Calculated properties

NaBaAlH6 (space group No. 216) was studied in hybrid DFT (HSE06) (remark: doubtful: it includes the strain energy of another functional's geometry), where its heat of formation equals -0.36 eV/atom.
Within SevenNet-0 (machine-learned potential), Cs2Cd2F4BrCl (space group I4mm) is found to have a heat of formation of -2.08 eV/atom.
Within MACE-MPA-0 (machine-learned potential), Gd3As2Bi (space group No. 164) is found to have a heat of formation of -1.32 eV/atom.
Within r2SCAN+D3(BJ), K2SrSnS4 (space group No. 121) is found to have a heat of formation of -1.50 eV/atom.
Within DFT (LDA), ordered Rb0.5K0.5TlCl2 (space group No. 10) is found to have a heat of formation of -1.56 eV/atom.
Within DFT-PBEsol, BaSnPbO3 (space group Cc) is found to have a heat of formation of -1.77 eV/atom.
Within optB88-vdW, ordered BiInS0.5Te2.5 (space group No. 160) (remark: doubtful: it includes the strain energy of another functional's geometry) is found to have a heat of formation of -0.26 eV/atom.
Within rMS-RPBEl, V2Ag2C (space group No. 166) is found to have a heat of formation of -0.19 eV/atom.